Q: What does HSE06 (partly with r2SCAN force constants) + T-matrix and Boltzmann transport give for silicon in an interstitial position (Si(i)) in cubic diamond (C) (defect charge -1, spin moment 1 μ_B, 1×10²⁰ defects per cm³, phonon-electron scattering not included) (remark: the same calculation in r2SCAN missed its lab check on dopants that give free carriers; leaves out scattering by the defect's spin or reorientation; from a small supercell, whose images affect the defect strongly)?
A: The relative reduction in κ_ph (300 K) is 77 % and the increase in inverse thermal conductivity at 300 K is 1.3 m K/kW.

Q: What does PBEsol (partly with r2SCAN force constants) + T-matrix and Boltzmann transport give for a tin-for-aluminum substitution (Sn(Al)) in α-Al2O3 (charge state -1, free-carrier scattering neglected, defect concentration 1 × 10²⁰ cm⁻³, directionally averaged) (remark: the same calculation in r2SCAN missed its lab check on dopants that give free carriers; the defect's scattering is probably a little low; may not be converged in the phonon mesh)?
A: The relative reduction in κ_ph (300 K) is 32 % and the increase in inverse thermal conductivity at 300 K is 13 m K/kW.

Task: estimate the r2SCAN + T-matrix and Boltzmann transport result for interstitial Fe in zinc-blende GaAs (space group F-43m) (neutral, 2 unpaired electrons, 1e20 defects/cm³) (remark: this method missed its lab check; leaves out scattering by the defect's spin or reorientation).
Answer: relative reduction in κ_ph (300 K) 35 % and increase in inverse thermal conductivity at 300 K 13 m K/kW

Task: estimate the PBEsol (partly with r2SCAN force constants) + T-matrix and Boltzmann transport result for a scandium-for-silicon substitution (Sc(Si)) in 3C-SiC (q = -1, n_def = 1 × 10²⁰ cm⁻³, no scattering by free carriers) (remark: the same calculation in r2SCAN missed its lab check on dopants that give free carriers; the defect's scattering is probably a little low; may not be converged in the phonon mesh; from a small supercell, whose images affect the defect strongly).
Answer: relative reduction in κ_ph (300 K) 51 % and increase in inverse thermal conductivity at 300 K 2.2 m K/kW

Q: What does r2SCAN + T-matrix and Boltzmann transport give for a calcium-for-silicon substitution (Ca(Si)) in beta-Si3N4 (space group No. 176) (charge state -2, free-carrier scattering neglected, defect concentration 1 × 10²⁰ cm⁻³, directionally averaged) (remark: this method missed its lab check on dopants that give free carriers; the defect's scattering is probably a little low; this method makes the pure crystal's conductivity far too high; a defect's relative effect may be much too large)?
A: The relative reduction in κ_ph (300 K) is 73 %.

Task: estimate the PBEsol (partly with r2SCAN force constants) + T-matrix and Boltzmann transport result for a beryllium-for-indium substitution (Be(In)) in cubic InP (space group No. 216) (q = -1, n_def = 1 × 10²⁰ cm⁻³, no scattering by free carriers) (remark: the same calculation in r2SCAN missed its lab check on dopants that give free carriers; the defect's scattering is probably a little low).
Answer: relative reduction in κ_ph (300 K) 50 % and increase in inverse thermal conductivity at 300 K 20 m K/kW

Q: What does HSE06 (partly with r2SCAN force constants) + T-matrix and Boltzmann transport give for nickel in an interstitial position (Ni(i)) in Ge-I (neutral defects at 1e20 cm⁻³) (remark: the same calculation in r2SCAN missed its lab check; rough, as an atom is too loosely held to be harmonic)?
A: The relative reduction in κ_ph (300 K) is 30 % and the increase in inverse thermal conductivity at 300 K is 6.4 m K/kW.

Task: estimate the r2SCAN + T-matrix and Boltzmann transport result for nickel in an interstitial position (Ni(i)) in c-BN (charge state +2, 2 unpaired electrons, free-carrier scattering neglected, defect concentration 1 × 10²⁰ cm⁻³) (remark: this method missed its lab check on dopants that give free carriers; the defect's scattering is probably a little low; leaves out scattering by the defect's spin or reorientation; rough, as a distortion around the defect is nearly unstable).
Answer: relative reduction in κ_ph (300 K) 70 % and increase in inverse thermal conductivity at 300 K 2.9 m K/kW

Task: estimate the HSE06 (partly with r2SCAN force constants) + T-matrix and Boltzmann transport result for a hafnium-for-indium substitution (Hf(In)) in rhombohedral ZnInGaO4 (space group No. 160) (ordered approximant, 1e20 defects/cc, each with charge +1, excl. free-carrier scattering, directional avg.) (remark: the same calculation in r2SCAN missed its lab check on dopants that give free carriers; the defect's scattering is probably a little low; the real, disordered material conducts heat much less well; probably a little high, from the phonon mesh).
Answer: relative reduction in κ_ph (300 K) 10 % and increase in inverse thermal conductivity at 300 K 4.4 m K/kW

Task: estimate the PBEsol (partly with r2SCAN force constants) + T-matrix and Boltzmann transport result for an arsenic-for-oxygen substitution (As(O)) in rock-salt MgO (charge state +1, 2 unpaired electrons, free-carrier scattering neglected, defect concentration 1 × 10²⁰ cm⁻³) (remark: the same calculation in r2SCAN missed its lab check on dopants that give free carriers; the defect's scattering is probably a little low; leaves out scattering by the defect's spin or reorientation).
Answer: relative reduction in κ_ph (300 K) 38 % and increase in inverse thermal conductivity at 300 K 11 m K/kW

Q: What does PBEsol (partly with r2SCAN force constants) + T-matrix and Boltzmann transport give for a germanium-for-aluminum substitution (Ge(Al)) in wurtzite AlN (space group No. 186) (charge state -1, free-carrier scattering neglected, defect concentration 1 × 10²⁰ cm⁻³, directionally averaged) (remark: the same calculation in r2SCAN missed its lab check on dopants that give free carriers; the defect's scattering is probably a little low)?
A: The relative reduction in κ_ph (300 K) is 70 % and the increase in inverse thermal conductivity at 300 K is 7.3 m K/kW.

Q: What does r2SCAN + T-matrix and Boltzmann transport give for a rhodium-for-indium substitution (Rh(In)) in c-In2O3 (S6 site of the In sublattice, no net charge, 1x10^20 defects per cm^3) (remark: this method missed its lab check)?
A: The relative reduction in κ_ph (300 K) is 3.4 % and the increase in inverse thermal conductivity at 300 K is 2.7 m K/kW.

Q: What does PBEsol (partly with r2SCAN force constants) + T-matrix and Boltzmann transport give for Mn on Ga's site in wurtzite GaN (space group P63mc) (charge -1, 5 unpaired electrons, no free-carrier scattering, 1e20 defects/cm³, averaged over directions) (remark: the same calculation in r2SCAN missed its lab check on dopants that give free carriers; the defect's scattering is probably a little low; leaves out scattering by the defect's spin or reorientation)?
A: The relative reduction in κ_ph (300 K) is 30 % and the increase in inverse thermal conductivity at 300 K is 1.9 m K/kW.

Q: What does r2SCAN + T-matrix and Boltzmann transport give for arsenic in an interstitial position (As(i)) in c-BP (q = -1, n_def = 1 × 10²⁰ cm⁻³, no scattering by free carriers) (remark: this method missed its lab check on dopants that give free carriers)?
A: The relative reduction in κ_ph (300 K) is 73 % and the increase in inverse thermal conductivity at 300 K is 5.7 m K/kW.

Q: What does r2SCAN + T-matrix and Boltzmann transport give for a boron-for-beryllium substitution (B(Be)) in bromellite (BeO) (charge state +1, free-carrier scattering neglected, defect concentration 1 × 10²⁰ cm⁻³, directionally averaged) (remark: this method missed its lab check on dopants that give free carriers; the defect's scattering is probably a little low)?
A: The relative reduction in κ_ph (300 K) is 28 % and the increase in inverse thermal conductivity at 300 K is 1.1 m K/kW.

Q: What does r2SCAN + T-matrix and Boltzmann transport give for an antimony-for-aluminum substitution (Sb(Al)) in zinc-blende AlP (q = +2, n_def = 1 × 10²⁰ cm⁻³, no scattering by free carriers) (remark: this method missed its lab check on dopants that give free carriers; the defect's scattering is probably a little low)?
A: The relative reduction in κ_ph (300 K) is 60 % and the increase in inverse thermal conductivity at 300 K is 14 m K/kW.